When Ti3NiRh2GaAl2 (Amm2) is calculated with r²SCAN (remark: metallic, and in good metals electrons carry most of the heat), the B/G is 2.07, the P-wave velocity VP is 6.45 km s⁻¹, the sound velocity vT (shear mode) is 3.50 km s⁻¹, the average acoustic velocity is 3.90 km s⁻¹, the Debye temperature (ΘD) is 476 K and the κph,min is 1.3 W m-1 K-1. When InZn2AgS4 (I-42m, No. 121) is calculated with r²SCAN, the B/G is 2.94, the P-wave velocity VP is 4.69 km s⁻¹, the sound velocity vT (shear mode) is 2.27 km s⁻¹, the average acoustic velocity is 2.55 km s⁻¹, the Debye temperature (ΘD) is 271 K and the κph,min is 0.66 W m-1 K-1. When SrTeO3 (C2, No. 5) is calculated with r²SCAN, the B/G is 1.96, the P-wave velocity VP is 3.59 km s⁻¹, the sound velocity vT (shear mode) is 1.98 km s⁻¹, the average acoustic velocity is 2.21 km s⁻¹, the Debye temperature (ΘD) is 250 K and the κph,min is 0.61 W m-1 K-1. When CrZrGe (Pnma, No. 62) is calculated with r²SCAN (remark: metallic, and in good metals electrons carry most of the heat), the B/G is 1.57, the P-wave velocity VP is 5.69 km s⁻¹, the sound velocity vT (shear mode) is 3.34 km s⁻¹, the average acoustic velocity is 3.70 km s⁻¹, the Debye temperature (ΘD) is 427 K and the κph,min is 1.0 W m-1 K-1. We ran r2SCAN+rVV10 on Ta2CoSe6 (P-1, No. 2) (remark: metallic, and in good metals electrons carry most of the heat) and found that its B/G is 1.93, its P-wave velocity VP is 3.01 km s⁻¹, its sound velocity vT (shear mode) is 1.67 km s⁻¹, its average acoustic velocity is 1.86 km s⁻¹, its Debye temperature (ΘD) is 197 K and its κph,min is 0.45 W m-1 K-1. When Mg2Pd3Au2 (C2/m) is calculated with r²SCAN (remark: metallic, and in good metals electrons carry most of the heat), the B/G is 3.01, the P-wave velocity VP is 4.07 km s⁻¹, the sound velocity vT (shear mode) is 1.95 km s⁻¹, the average acoustic velocity is 2.19 km s⁻¹, the Debye temperature (ΘD) is 259 K and the κph,min is 0.70 W m-1 K-1. When NiCuSr2N2 (Pmmm, No. 47) is calculated with r²SCAN (remark: metallic, and in good metals electrons carry most of the heat), the B/G is 2.05, the P-wave velocity VP is 5.49 km s⁻¹, the sound velocity vT (shear mode) is 2.98 km s⁻¹, the average acoustic velocity is 3.33 km s⁻¹, the Debye temperature (ΘD) is 386 K and the κph,min is 0.97 W m-1 K-1. When CrGaBiO6 (P4_2nm, No. 102) is calculated with r²SCAN, the B/G is 2.57, the P-wave velocity VP is 6.55 km s⁻¹, the sound velocity vT (shear mode) is 3.31 km s⁻¹, the average acoustic velocity is 3.72 km s⁻¹, the Debye temperature (ΘD) is 498 K and the κph,min is 1.5 W m-1 K-1.